Computed values

compound	space group	method	result
tetragonal MoNb$_2$Se	#129	PBEsol	bulk modulus 92 GPa
trigonal Ba$_3$Pb$_6$ThTl$_2$	#164	HSE06, intrinsic part, bands filled at 300 K	HSE06 SHC 412 ħ/e S/cm; HSE06 intrinsic SHC for a spin current polarized along its flow direction 262 ħ/e S/cm